First-principles data

Formula; System; Theory; Remark; ¹⁷O C_Q [MHz]; Asymmetry parameter of the nuclear quadrupole interaction
a-InGaZnO₄ cooled at a rate of 3 × 10¹² K/s; "O atom (bonded to 1 In, 1 Ga and 1 Zn; 3.11 Å from the defect) at interstitial H (charge -1; as H on metal; nearest metals Zn at 1.6 Å, Zn at 1.7 Å, Ga at 2.7 Å, In at 2.9 Å and In at 3.3 Å)"; r2SCAN; "such values missed their lab check; a learned potential made the glass; usually not the lowest form at this charge"; 4.51; 0.39
am-Ga₂O₃; "O atom (neighbours Ga at 1.87 Å (which has 4 O), Ga at 1.91 Å (4 O), Ga at 1.94 Å (4 O); 2.06 Å from the defect) at an O vacancy (charge +2; the missing O was bonded to 3 Ga; nearest metals Ga at 1.9 Å, Ga at 2.0 Å, Ga at 2.1 Å, Ga at 2.7 Å and Ga at 2.9 Å)"; HSE06 on r2SCAN geometries; "such values missed their lab check; a learned potential made the glass"; 7.12; 0.17